Calculated properties

When Ir2CuZn5 in I4/mmm (lattice parameters set to Ni2CuZn5 values) is calculated with r2SCAN, the mean distance to the nearest neighbour is 2.568 Å and the mean distance from the Ir site to its 12 nearest neighbours is 2.591 Å.

When CuZn2AlS4 in I-42m is calculated with r2SCAN, the density is 3.826 g/cm³, the mean distance to the nearest neighbour is 2.287 Å, the lattice constant a is 5.342 Å, the lattice constant c is 10.63 Å and the mean distance from the Al site to its 4 nearest neighbours is 2.265 Å.

We ran HSE06 on CrHfWN3 in P3m1 and found that its density of states within about 0.2 eV of the Fermi level is 0.371 states/eV per atom.

We ran PET-OMat-S+D3(BJ) (machine-learned potential) on GeSi4C5 in R3m and found that its volume is 10.6 Å³ per atom.

We ran PET-OMAD-S (machine-learned potential) on AlSc2Ga2N5 in R-3m and found that its lowest optical phonon at the zone centre (negative if imaginary) is 100.2 cm⁻¹, its mean lattice thermal conductivity at 300 K is 7.706 W/(m K), its lattice thermal conductivity across the c axis at 300 K is 8.842 W/(m K), its lattice thermal conductivity along the c axis at 300 K is 5.435 W/(m K) and its mean lattice thermal conductivity at 300 K with a single isotope of each element is 7.741 W/(m K).

We ran r2SCAN on NiCu3In2 in P-3m1 (remark: without LO-TO splitting) and found that its highest zone-center phonon is 198 cm⁻¹.

We ran LDA on InGa2P3 in P3m1 ((0001) in-plane biaxial strain of -0.8%) and found that its volume is 21.3 Å³ per atom.

When Sr4Sb2O in I4mm is calculated with SevenNet-0+D3(BJ) (machine-learned potential) (remark: doubtful), the lowest optical phonon at the zone centre (negative if imaginary) is 57.07 cm⁻¹.

We ran SevenNet-0 (machine-learned potential) on LaSeO3F in P-1 (-4.5% uniaxial strain along [001], other dimensions held) and found that its energy relative to the unstrained cell is 18.36 meV/atom and its uniaxial stress, positive in tension is -6.596 GPa.

When MgCdZnO3 in P3m1 is calculated with PET-MAD-S 1.6 (machine-learned potential), the volume is 13.2 Å³ per atom.

We ran HSE06 on CdCN2 in R-3m (+3% shear strain between [0001] and [11-20]) and found that its mean distance to the nearest neighbour is 1.515 Å, its shortest distance from C to its first shell of neighbours is 1.226 Å and its longest distance from C to its first shell of neighbours is 1.226 Å.

When 3R-copper(I) aluminate ((10-10) in-plane biaxial strain of +1%) is calculated with r2SCAN, the energy relative to the unstrained cell is 3.021 meV/atom and the mean in-plane stress, positive in tension is 4.799 GPa.